First-principles data

Crystal; Space group; Case; Functional; Remark; Result
polar orthorhombic HfO2 (space group 29) with cation-site Tm at 12.5% and compensating O vacancies on 3.12% of the O sublattice; -; zero stress, one Hf28Tm4O62 SQS supercell, coherent switching, oxygen moving across the cation planes, Pbcm pathway; r2SCAN+rVV10; "this method missed its lab check; real films switch at far lower fields"; "intrinsic coercive field from the path's steepest slope (forward) 24.1 MV/cm; intrinsic coercive field from the path's steepest slope (backward) 31.5 MV/cm"
quartz (O2Si); P3221, trigonal; silicon-site gallium adjacent to copper at an interstitial site, charge -1, spin 1/2, about C1 symmetry, nucleus: O with 2 Si at 1.62 Å, 3.0 Å from the atom with the most spin; r2SCAN on HSE06 geometries; this charge is never the stable one; "quadrupole coupling eQVzz/h of ¹⁷O -5.39 MHz; net spin on the atom (in its Voronoi cell) 0.022 electrons"
Pd2Si; P-62m, hexagonal; He bound to the Pd vacancy, energetically preferred site on the Pd sublattice; RPBE on rescaled r2SCAN geometries; not checked against measurements; "log10 of the vacancies per host atom needed to trap half of the He (100 °C) -18.0; log10 of the vacancies per host atom needed to trap half of the He (400 °C) -10.3; log10 of the vacancies per host atom needed to trap half of the He (800 °C) -6.7"
gas-phase dissociative ionization e⁻ + PtHMe(cod) → PtH(cod) + CH3⁺ + 2 e⁻; -; cod: 1,5-cyclooctadiene; PBE0-D3(BJ)//ωB97X-D3(BJ); not checked against measurements; thermochemical threshold energy at 0 K 13.03 eV
N2H4* dissociation to 2 NH2* on the Ru(0001) surface covered with 2.0 CH2CHCHCH2 per nm²; -; slab area 1.02 × 10⁻¹⁴ cm² per cell; harmonic transition-state theory on RPBE//rev-vdW-DF2; -; "log10 of the forward rate constant in s⁻¹ (200 °C) 10.4; log10 of the forward rate constant in s⁻¹ (300 °C) 10.9; log10 of the forward rate constant in s⁻¹ (400 °C) 11.2; log10 of the backward rate constant in s⁻¹ (300 °C, per site at unit coverages) -5.5"
gas-phase ligand exchange TaH3Cp2 + AlH3 → TaH4Cp + AlH2Cp; -; -; PBE0-D3(BJ)//ωB97X-D3(BJ); not checked against measurements; reaction enthalpy at 298 K 188.0 kJ/mol
MoP; P-6m2, hexagonal; freestanding 3.02 nm thick membrane with (0001) surface orientation, made, 19 atomic layers, Mo-terminated on both sides, ordered O adlayer of 5.5 atoms/nm² on the top surface; PBEsol + non-self-consistent spin-orbit coupling on rescaled r2SCAN geometries; -; density of states at the Fermi level (per atom of the conductor) 0.489 states/(eV atom)
amorphous Ga-Zn-O with Ga:Zn = 1:5; -; "Zn atom (neighbours O at 1.94, 1.94, 2.06, 2.14 and 2.35 Å; nearest metal Zn at 2.95 Å; 2.51 Å from the defect) at interstitial H (charge +1; as a hydroxyl; nearest metals Zn at 2.4 Å, Zn at 2.4 Å, Zn at 2.5 Å, Zn at 2.6 Å and Zn at 2.8 Å)"; LAK ΔSCF on r2SCAN geometries; "not checked against measurements; a learned potential made the glass; includes a lasting rearrangement of the glass; without the cell's charged background, about 0.2 eV higher per unit of positive charge"; core-level Zn 2p binding-energy shift (relative to its element's mean in the defect-free film) -0.42 eV
amorphous multicomponent oxide with In, Ga and Zn cations in a mole ratio of 2:1:3; -; "In atom (bonded to 5 O; to 6 O without the defect; 3.85 Å from the defect) at an O vacancy (charge +2; the missing O was bonded to 1 Ga and 3 Zn; nearest metals Zn at 2.3 Å, Zn at 2.4 Å, Zn at 2.6 Å, Ga at 3.0 Å and Zn at 3.4 Å)"; HSE06 on r2SCAN geometries; "such values missed their lab check, which had only other elements; a learned potential made the glass"; quadrupole coupling C_Q of ¹¹⁵In -384 MHz
beta-N4Si3; -; silicon-site niobium, charge 0, spin 1/2, about Cs symmetry, nucleus: N with 2 Si at 1.71 Å and 1 Nb at 2.02 Å, 2.02 Å from the atom with the most spin; r2SCAN on HSE06 geometries; -; "quadrupole coupling eQVzz/h of ¹⁴N -1.57 MHz; net spin on the atom (in its Voronoi cell) 0.058 electrons"
ZnF2(110) with one added ZnF2 unit; -; reaction Zn(OCH3)* + F* + Si(CH3)3(OCH3)(g) → Zn(OCH3)2* + SiF(CH3)3(g) at the added Zn atom (originally bonded to 5 F), 1.65 nm² cell; rev-vdW-DF2//r2SCAN+rVV10; not checked against measurements; reaction energy of the ligand's uptake -0.39 eV
amorphous In-Zn-O with In:Zn = 5:1; -; "O atom (bonded to 3 In; 3.18 Å from the defect) at interstitial H (charge -1; as a hydroxyl; nearest metals In at 2.6 Å, In at 2.7 Å, In at 2.7 Å, In at 3.0 Å and In at 3.1 Å)"; HSE06 on r2SCAN geometries; "such values missed their lab check; a learned potential made the glass; it may ionize in a larger cell; metals trap two of the electrons, and in HSE06 such forms are almost never as stable as charge +1; includes a lasting rearrangement of the glass"; quadrupole coupling C_Q of ¹⁷O 5.25 MHz
A-type La2O3; -; lanthanum-site zirconium adjacent to the oxygen self-interstitial, q = 0, S = 1/2, approximate Cs symmetry; HSE; this charge is never the stable one; "net spin on all the La atoms -0.01 electrons; net spin on all the O atoms 1.01 electrons; net spin on all the Zr atoms 0.00 electrons"
atomic Cl adsorbed on Ni-terminated δ-Ni2Si(100) (axes b < a < c) precovered with 3.8 N(CH3)2 per nm²; -; 1.05 nm² cell; rev-vdW-DF2; the layer rearranges into a higher form than its reference, and a lower one may exist; shortest bond from adsorbate Cl to surface Ni 2.32 Å
HfO2(-111) (monoclinic, hydroxylated, terminal OH 2.3/nm², bridging OH 2.3/nm²); -; band of the O-H stretch of hydrogen-bonded OH bonded to two Hf (one mode per cell) at the reacting site before the step O-H* + O-Hf(OH)3* → (O)2Hf(OH)2* + H2O (earlier: HfCl4 binds at O-H and loses Cl as HCl, then H2O replaces the grafted group's Cl with OH, releasing HCl (three times)), computational cell 1.3 nm² in area; rev-vdW-DF2; not checked against measurements; infrared intensity (per cell, field normal to the surface) 31 km/mol
GaF3(01-12) with one added GaF3 unit; -; reaction Ga(OCH3)2* + F* + Si(CH3)3(OCH3)(g) → Ga(OCH3)3* + SiF(CH3)3(g) at the added Ga atom (originally bonded to 6 F), periodic surface cell, 2.01 nm² in area; r2SCAN+rVV10; not checked against measurements; reaction energy of the ligand's uptake -0.65 eV